Computed values

## SnLiBr₃, neutral Li vacancy defect (Vac_Li) in a sheet, supercell of 20 atoms
HSE06 results
remark: doubtful
E_vac − E_CBM: 5.82 eV

## orthorhombic ScSbTe (Pnma), (001) facet, film 14.5 angstroms in thickness
PBEsol results
E_vac − E_CBM: 4.09 eV

## stannite CdAg₂GeSe₄, (100) facet, film 11.7 angstroms in thickness
PBEsol results
E_vac − E_CBM: 5.05 eV

## monoclinic Hg₃Cd₂STe₄ (Cm), (010) facet, film 4.5 angstroms in thickness
optPBE-vdW results
E_vac − E_CBM: 3.98 eV

## rhombohedral SnCd₄S₄Se (R3m), (11-20) facet, film 7.8 angstroms in thickness
r2SCAN results
E_vac − E_CBM: 4.24 eV

## orthorhombic LiNa₄I₅ (Immm), (001) facet, film 11.2 angstroms in thickness
HSE06 results
E_vac − E_CBM: 2.15 eV

## RbGaP (C2/m), (010) surface, 5.9 Å film
PBEsol results
E_vac − E_CBM: 2.49 eV

## hexagonal BeNaP (P-6m2), (11-20) facet, film 20.1 angstroms in thickness
PBEsol results
E_vac − E_CBM: 3.58 eV

## PbPo (Fm-3m), (001) surface, 16.4 Å film
TASK results
E_vac − E_CBM: 3.25 eV

## Cd3Zn2SeTe4 (Imm2), (100) surface, 8.8 Å film
r2SCAN results
E_vac − E_CBM: 3.64 eV

## PdMnO₄, N atom occupying an O lattice site (N_O) (next to 2 Mn and 1 Pd) in a sheet, 1 in every 24 substituted
r2SCAN+rVV10 results
remark: not the ground state; doubtful
E_vac − E_CBM: 6.85 eV

## monoclinic Tl₅Br₄I (C2/m), (100) facet, film 13.5 angstroms in thickness
HSE06 results
E_vac − E_CBM: 2.69 eV

## P4N6O (Pnnm), (010) surface, 3.4 Å film
r2SCAN results
E_vac − E_CBM: 4.84 eV

## tetragonal PbZrO₄ (I4₁md), (110) facet, film 12.3 angstroms in thickness
r2SCAN results
E_vac − E_CBM: 6.37 eV

## AgAsO3 (C2/m), (110) surface, 16.3 Å film
PBEsol results
E_vac − E_CBM: 5.53 eV

## rhombohedral Al₄GaP₂As₃ (R3m), (11-20) facet, film 4.0 angstroms in thickness
r2SCAN results
E_vac − E_CBM: 3.63 eV

## ZrPt2Se4Te2 (Cm), sheet, 1 layer
HLE17 results
remark: doubtful
E_vac − E_CBM: 6.09 eV

## CdTe (Pbca), (010) surface, 18.4 Å film
HISS+SOC results
E_vac − E_CBM: 3.74 eV
experimental value: CdTe (cubic, F-43m): electron affinity 4.28 eV

## Ba2CuGe2O7 (P-421m), (100) surface, 4.2 Å film
r2SCAN+rVV10 results
E_vac − E_CBM: 3.46 eV

## trigonal CrKS₂ (P-3m1), (10-10) facet, film 9.3 angstroms in thickness
HSE12 results
E_vac − E_CBM: 3.03 eV

## Na3Ba3As2Bi, (10-10) film, about 7 Å thick (on the ordered crystal's own axes), with Ca for the outermost Ba
HISS results
E_vac − E_CBM: 2.54 eV

## tetragonal ZnMg₃O₄ (P4/nmm), (100) facet, film 6.0 angstroms in thickness
r2SCAN+rVV10 results
E_vac − E_CBM: 2.99 eV

## orthorhombic Rb₂GeClBr₃ (Immm), (100) facet, film 5.2 angstroms in thickness
PBEsol results
E_vac − E_CBM: 2.78 eV

## orthorhombic SnO₂ (Pnma), (001) facet, film 11.3 angstroms in thickness
r2SCAN+D3(BJ) results
E_vac − E_CBM: 6.43 eV
experimental value: SnO2 (P42/mnm): electron affinity 4.8 eV

## tetragonal Hg₃SeTe₂ (I-4m2), (100) facet, film 4.5 angstroms in thickness
rSCAN results
E_vac − E_CBM: 4.03 eV

## monoclinic SnGeSTe (Pm), two-dimensional (2D) nanosheet, 1-layer slab
r2SCAN+rVV10 results
remark: doubtful
E_vac − E_CBM: 4.27 eV

## In3NP2 (Cmc21), (110) surface, 11.5 Å film
HSE06 results
E_vac − E_CBM: 4.15 eV

## Ga2Al2P3As (P3m1), (11-20) surface, 9.7 Å film
r2SCAN+D4 results
E_vac − E_CBM: 3.82 eV

## KZnSb (P-6m2), (11-20) surface, 11.2 Å film
optB86b-vdW results
E_vac − E_CBM: 3.19 eV

## tetragonal MoGaO₄F (P4/nmm), (100) facet, film 16.9 angstroms in thickness
r2SCAN results
E_vac − E_CBM: 4.93 eV

## orthorhombic TiSi₂C₃ (Imm2), (010) facet, film 9.6 angstroms in thickness
BLYP results
E_vac − E_CBM: 4.83 eV

## Pb2SeTe (P4/nmm), (100) surface, 8.9 Å film
HSE06 results
E_vac − E_CBM: 3.55 eV